Simulation summary

Cu substituting for Zn in LiNbO3-type ZnSnO3 [R3c] (1 in 8) was studied in PBEsol+U+D3, where its theoretical max. energy gap near EF equals 0.980 eV and its theoretical occupied-unoccupied gap equals 0.000 eV. In the lab, undoped ZnSnO3 (R3c) shows a band gap of 3.4 eV.